Pd₂CdHg₃Al₂ [Pm] by PBEsol -> mean bond length at the Cd site for 10-fold coordination 3.011 Å, mean bond length at the Hg site for 10-fold coordination 2.963 Å